Computed values

At the transition-state theory on optB88-vdW//r2SCAN+rVV10 level, the reaction C2H5* + H2 → C2H6 + H* at a full inhibitor layer of iodoethane (bound by EtI + H* → C2H5* + HI; 4.5 per nm²) on amorphous Al2O3 with 7.2 OH per nm² (1.11 nm² cell, gas at 10 Pa) (remark: r2SCAN+rVV10 missed its lab check on layers' densities and losses; one patch of a glass that a learned potential made; the slab has a lower form; with estimated vibrations) shows a log10 of net reaction events per site per second at 150 °C, disregarding competing reactions of -39.1, a log10 of net reaction events per site per second at 250 °C, disregarding competing reactions of -31.2, a log10 of net reaction events per site per second at 350 °C, disregarding competing reactions of -25.9 and a log10 of net reaction events per site per second at 450 °C, disregarding competing reactions of -22.1.

According to transition-state theory on rev-vdW-DF2//r2SCAN+rVV10, the reaction Ru(C6H6)(chd) → C12H13Ru* + H* (by C-H scission; Ru(C6H6)(chd) = (benzene)(1,3-cyclohexadiene)ruthenium) at a full inhibitor layer of (dimethylamino)trimethylsilane (bound by SiMe3(NMe2) → SiC5H14N* + ½ H2; 1.9 per nm²) on Ru (0001), bare (in-plane cell area 1.57 nm², pressure of the gas 10 Pa) (remark: not checked against measurements; assumes that the H is carried off; the inhibitors move aside, over an unknown barrier; with estimated vibrations) has a log10 of net reaction events per site per second at 150 °C, disregarding competing reactions of 1.9, a log10 of net reaction events per site per second at 250 °C, disregarding competing reactions of 1.3 and a log10 of net reaction events per site per second at 350 °C, disregarding competing reactions of 0.9.

According to transition-state theory on HSE06-D3(BJ)//r2SCAN+rVV10, the reaction [C4H10O3Si]H* + Ru(EtCp)2 → [C4H10O3Si]Ru(EtCp)* + EtCpH (Ru(EtCp)2 = bis(ethylcyclopentadienyl)ruthenium) at a full inhibitor layer of butyltrihydroxysilane (bound by Si(nBu)(OH)3 → SiC4H11O3* + H*; 2.8 per nm²), less one molecule per cell, on SiOCH, modeled as methylated amorphous SiO<sub>2</sub> with 2.8 Si-CH<sub>3</sub> and 1.4 OH per nm² (in-plane cell area 1.45 nm², pressure of the gas 10 Pa) (remark: not checked against measurements; an unconfirmed saddle; one patch of a glass that a learned potential made; the separated products may be too high; the slab may have a lower form; with estimated vibrations) has a log10 of net reaction events per site per second at 150 °C, disregarding competing reactions of -16.4, a log10 of net reaction events per site per second at 250 °C, disregarding competing reactions of -12.7 and a log10 of net reaction events per site per second at 350 °C, disregarding competing reactions of -10.7.

According to transition-state theory on optB88-vdW//r2SCAN+rVV10, the reaction Mo(PhEt)2 → C16H19Mo* + H* (by C-H scission, on the surface's metal atoms; Mo(PhEt)2 = bis(ethylbenzene)molybdenum) at a full inhibitor layer of butanethiol (bound by BuSH → C4H9S* + ½ H2; 5.6 per nm²), less one molecule per cell, on clean TiN(100) (in-plane cell area 1.78 nm², pressure of the gas 10 Pa) (remark: not checked against measurements; a structure isn't fully relaxed; from a constrained structure, not a true saddle; its electronic state is in doubt; the final products' energy is unknown; the reference layer relaxed to a lower form; with estimated vibrations) has a log10 of net reaction events per site per second at 150 °C, disregarding competing reactions of -31.4, a log10 of net reaction events per site per second at 250 °C, disregarding competing reactions of -25.7 and a log10 of net reaction events per site per second at 350 °C, disregarding competing reactions of -21.9.

According to transition-state theory on rev-vdW-DF2//r2SCAN+rVV10, the reaction EtSH → SEt* + H* (by S-H scission; EtSH = ethanethiol) on Cu (111), bare (in-plane cell area 0.88 nm², pressure of the gas 10 Pa) (remark: this method missed its lab check on sticking probabilities; assumes that the H is carried off) has a log10 of net reaction events per site per second at 150 °C, disregarding competing reactions of 4.3, a log10 of net reaction events per site per second at 250 °C, disregarding competing reactions of 3.9, a log10 of net reaction events per site per second at 350 °C, disregarding competing reactions of 3.5 and a log10 of net reaction events per site per second at 450 °C, disregarding competing reactions of 3.2.

At the transition-state theory on ωB97M-V//r2SCAN+rVV10 level, the reaction O-H* + Hf(MeCp)2Me2 → O-Hf(MeCp)2Me* + CH4 (Hf(MeCp)2Me2 = dimethylbis(methylcyclopentadienyl)hafnium) at a full inhibitor layer of butanethiol (bound by BuSH + OH* → C4H9S* + H2O; 3.3 per nm²) on amorphous HfO2 with 6.7 OH per nm² (1.19 nm² cell, gas at 10 Pa) (remark: not checked against measurements; a surface atom is drawn up, over an unknown barrier; an unconfirmed saddle; one patch of a glass that a learned potential made; with estimated vibrations) shows a log10 of net reaction events per site per second at 150 °C, disregarding competing reactions of -20.2, a log10 of net reaction events per site per second at 250 °C, disregarding competing reactions of -17.0 and a log10 of net reaction events per site per second at 350 °C, disregarding competing reactions of -14.7.

At the transition-state theory on optB88-vdW//r2SCAN+rVV10 level, the reaction Mo(NMe2)4 → Mo(NMe2)3* + NMe2* (Mo(NMe2)4 = tetrakis(dimethylamido)molybdenum) at a full inhibitor layer of (dimethylamino)trimethylsilane (bound by SiMe3(NMe2) → SiC5H14N* + ½ H2; 2.0 per nm²) on W (110), bare (in-plane cell area 1.48 nm², pressure of the gas 10 Pa) (remark: not checked against measurements; a product has no bond to the surface, and might desorb; the inhibitors move aside, over an unknown barrier; the product can fall back, so it assumes a further step that takes 1 s; with estimated vibrations) shows a log10 of net reaction events per site per second at 150 °C, disregarding competing reactions of -25.9, a log10 of net reaction events per site per second at 250 °C, disregarding competing reactions of -22.5 and a log10 of net reaction events per site per second at 350 °C, disregarding competing reactions of -21.5.

According to transition-state theory on r2SCAN+rVV10, the reaction O-H* + HfCp(OMe)3 → O-Hf(C5H5)(OMe)2* + MeOH (HfCp(OMe)3 = (cyclopentadienyl)trimethoxohafnium) on Cu<sub>2</sub>O(100) with 5.6 bridging OH per 100 Å² (model for the native oxide on copper) (in-plane cell area 1.43 nm², pressure of the gas 10 Pa) (remark: this method missed its lab check on sticking probabilities) has a log10 of net reaction events per site per second at 150 °C, disregarding competing reactions of 4.1, a log10 of net reaction events per site per second at 250 °C, disregarding competing reactions of 4.1, a log10 of net reaction events per site per second at 350 °C, disregarding competing reactions of 4.0 and a log10 of net reaction events per site per second at 450 °C, disregarding competing reactions of 3.5.

According to transition-state theory on HSE06-D3(BJ)//r2SCAN+rVV10, the reaction N-H* + MoOCl4 → N-MoOCl3* + HCl on AlN(0001) fully covered by NH<sub>2</sub> and NH<sub>3</sub> in a 3:1 ratio, one per top Al site (in-plane cell area 1.00 nm², pressure of the gas 10 Pa) (remark: r2SCAN+rVV10 missed its lab check on sticking probabilities; an electron probably moves on adsorption; its electronic state is in doubt; other bonds change too; the adsorbed by-product has given its proton to another atom; the adsorbed molecule is an ion; the polar slab has an unscreened field) has a log10 of net reaction events per site per second at 150 °C, disregarding competing reactions of -0.1, a log10 of net reaction events per site per second at 250 °C, disregarding competing reactions of -0.3, a log10 of net reaction events per site per second at 350 °C, disregarding competing reactions of -0.4 and a log10 of net reaction events per site per second at 450 °C, disregarding competing reactions of -0.5.

According to transition-state theory on HSE06-D3(BJ)//r2SCAN+rVV10, the reaction SiH3Me → SiH2Me* + H* (SiH3Me = methylsilane) on Si(100)-p(2×2) (bare surface, buckled dimers) (in-plane cell area 1.18 nm², pressure of the gas 10 Pa) (remark: r2SCAN+rVV10 missed its lab check on sticking probabilities; a lower path may exist) has a log10 of net reaction events per site per second at 150 °C, disregarding competing reactions of 4.5, a log10 of net reaction events per site per second at 250 °C, disregarding competing reactions of 4.1, a log10 of net reaction events per site per second at 350 °C, disregarding competing reactions of 3.7 and a log10 of net reaction events per site per second at 450 °C, disregarding competing reactions of 3.3.

According to transition-state theory on r2SCAN+rVV10, the reaction NH2* + CF3C2H4SH → C3H4F3S* + NH3 on non-crystalline Si<sub>3</sub>N<sub>4</sub> with 4.3 surface NH<sub>2</sub> and 4.3 surface NH per square nanometer (in-plane cell area 1.16 nm², pressure of the gas 10 Pa) (remark: this method missed its lab check on sticking probabilities; its edge-sharing tetrahedra may be unusually reactive; one patch of a glass that a learned potential made; the slab has a lower form) has a log10 of net reaction events per site per second at 150 °C, disregarding competing reactions of -5.2, a log10 of net reaction events per site per second at 250 °C, disregarding competing reactions of -4.6, a log10 of net reaction events per site per second at 350 °C, disregarding competing reactions of -4.1 and a log10 of net reaction events per site per second at 450 °C, disregarding competing reactions of -3.8.

At the transition-state theory on r2SCAN+rVV10 level, the reaction [C2H5S]* + MoCl5 → Cl* + [C2H5S]MoCl4 at a full inhibitor layer of ethanethiol (bound by EtSH → C2H5S* + ½ H2; 5.9 per nm²) on bare Mo(110) (1.54 nm² cell, gas at 10 Pa) (remark: not checked against measurements; each molecule is taken to wait as the bound ion; from a constrained structure, not a true saddle; the adsorbed precursor is ionized, so this holds only at about one per cell; the products lie above the transition state; the top may be a constrained point on the way into the layer; with estimated vibrations) shows a log10 of net reaction events per site per second at 250 °C, disregarding competing reactions of -4.9, a log10 of net reaction events per site per second at 400 °C, disregarding competing reactions of -0.3 and a log10 of net reaction events per site per second at 550 °C, disregarding competing reactions of 2.1.

At the transition-state theory on optB88-vdW//r2SCAN+rVV10 level, the reaction [C5H7O2]* + MoO2Cl2 → Cl* + [C5H7O2]MoO2Cl* at a full inhibitor layer of acetylacetone (enol) (bound by Hacac → C5H7O2* + ½ H2; 2.7 per nm²) on Co (0001), bare (in-plane cell area 1.47 nm², pressure of the gas 10 Pa) (remark: not checked against measurements; a structure isn't fully relaxed; from a constrained structure, not a true saddle; the adsorbed precursor is ionized, so this holds only at about one per cell; the product can fall back, so it assumes a further step that takes 1 s; with estimated vibrations) shows a log10 of net reaction events per site per second at 250 °C, disregarding competing reactions of -10.4, a log10 of net reaction events per site per second at 400 °C, disregarding competing reactions of -11.0 and a log10 of net reaction events per site per second at 550 °C, disregarding competing reactions of -11.4.